Simulation summary

[DFT-HSE06] Ge₁₃C [I-4m2], (001)-plane biaxial strain: -2%: electronic DOS in a window of about ±0.4 eV centered on the Fermi energy = 0.040 states/eV per atom, elastic strain energy = 8.556 meV atom⁻¹, mean biaxial stress (tension positive) = -3.329 GPa
[DFT-PBEsol] Mo3Au2 [I4/mmm]: wavenumber of the lowest-lying optical phonon at the Brillouin zone centre (negative if imaginary) = 110.8 cm⁻¹